Computed values

## Cs<sub>2</sub>NpBr<sub>6</sub> (space group Fm-3m)
HSE06 results
largest single-site spin moment (m<sub>max</sub>): 3.197 μ_B

## TiMnGaC (space group P6<sub>3</sub>mc)
LDA results
remark: doubtful
largest single-site spin moment (m<sub>max</sub>): 1.283 μ_B